crystal; case; method; remark; ¹⁷O quadrupolar coupling constant C_Q [MHz]
amorphous InGaZnO4 of low density (5.24 g/cm³); "O atom (bonded to 1 In, 1 Ga and 1 Zn; 3.03 Å from the defect) at an O vacancy (charge 0; the missing O was bonded to 1 Ga and 2 Zn; nearest metals Zn at 1.4 Å, Zn at 1.6 Å, Ga at 1.6 Å, Zn at 3.5 Å and Ga at 3.6 Å)"; LAK on r2SCAN geometries; "such values missed their lab check; a learned potential made the glass"; 4.82